## amorphous InGaZnO_x (In/Ga/Zn molar ratio 10/1/1), O atom (of a hydroxyl; neighbours In at 2.01 Å (which has 5 O), In at 2.16 Å (6 O), In at 2.49 Å (5 O); H at 1.043 Å; 1.04 Å from the defect) at interstitial H (charge +1; as a hydroxyl; nearest metals In at 2.5 Å, In at 2.6 Å, In at 2.6 Å, In at 2.7 Å and In at 3.2 Å), 1 eV broadening, energy scale calibrated to ZnO's measured peak
r2SCAN with a full core hole results
remark: not checked against measurements; a learned potential made the glass
peak absorption cross section at the oxygen K edge (1st peak out of 2): 0.59 Mb
O K-edge XANES peak height (absolute cross section, 2nd of 2 peaks): 1.23 Mb

## adlayer of CoCp on Co/Si-terminated CoSi2(110), 1.62 nm² cell
rev-vdW-DF2 results
remark: not checked against measurements
ΔE_f per adsorbate at 4.3 nm^-2 vs. Co(s), CH4(g), H2(g), mean: 5.22 eV